non-crystalline InGaZnO₄ formed by cooling at 270 kelvin per picosecond, Zn atom (bonded to 3 O; to 4 O without the defect; 2.52 Å from the defect) at an O vacancy holding two H (charge +2; as one H on metal and a hydroxyl; the missing O was bonded to 1 In, 1 Ga and 2 Zn; nearest metals Ga at 1.8 Å, In at 2.1 Å, Zn at 2.4 Å, Zn at 2.5 Å and In at 3.5 Å) / LAK on r2SCAN geometries (remark: such values missed their lab check; a learned potential made the glass) / ⁶⁷Zn NMR quadrupolar coupling parameter C_Q: 51.5 MHz